Calculated properties

hafnium zirconium nitride (Hf₂ZrN₄) [C2/m] | HSE06 (remark: doubtful: it includes the strain energy of another functional's geometry) | Hf₃N₄–Zr₃N₄ mixing energy (C2/m endmembers as reference) 3.102 meV atom⁻¹
Cu₂NaAsTe₄ [I4̄2m] | HSE06 | computed energy band gap 1.0 eV
lithium silver gallium telluride (LiAgGa₂Te₄) [I4̄] | PET-OMat-S (machine-learned potential) (remark: without LO-TO splitting) | maximum zone-center phonon frequency (no LO-TO splitting) 302 cm^-1
InHg₂AgSe₂S₂ [Cm] | MS0 | enthalpy of formation -0.3 eV atom⁻¹
BaIrNiAs2 [I-4m2] | PBEsol+DMFT | max. long-lived d moment (PM state) 0.154 μB | largest instantaneous d-electron local moment 1.006 μB | quasiparticle mass enhancement factor m*/mb 1.175
Al₄In₂N₅P [P3m1], fixed Ga₂Al₄N₅P cell | BEEF-vdW | density of states within about 0.4 eV of the Fermi energy 0.052 states/eV per atom
strontium yttrium silver selenide (Sr₂YAgSe₄) [P2/m], at 2 GPa | evGW0@r2SCAN | computed energy band gap 2.0 eV
CdAl2SeTe3 [P1], +3% uniaxial strain along [010], other dimensions held | PBEsol (remark: without LO-TO splitting) | maximum zone-center phonon frequency (no LO-TO splitting) 338 cm^-1
intermetallic CdY₂Ag [P4/mmm], (001) in-plane biaxial strain of -1.2% | r2SCAN | density of states within about 0.2 eV of the Fermi energy 0.751 states/eV per atom | average band velocity magnitude at EF 3.762 10⁵ m/s | strain energy Es 1.210 meV atom⁻¹ | mean in-plane stress σ∥ (positive = tensile) -0.637 GPa
Cd₇MgSSe₇ [P3m1] | r2SCAN | enthalpy of formation -0.9 eV atom⁻¹
manganese palladium copper germanide (MnPdCuGe₂) [I4̄m2] | HSE06 (remark: without LO-TO splitting) | maximum zone-center phonon frequency (no LO-TO splitting) 307 cm^-1
CaMgTl2Br6 [R-3] | MACE-MPA-0 (machine-learned potential) | C44 9.67 GPa | maximum zone-centre phonon frequency ω_max of the modelled cell 200.7 cm^-1 | VRH Poisson's ratio 0.308 | isotropic aggregate VP 2.632 km/s | transverse sound velocity vt of the polycrystalline aggregate 1.385 km/s | θD^el 143.3 K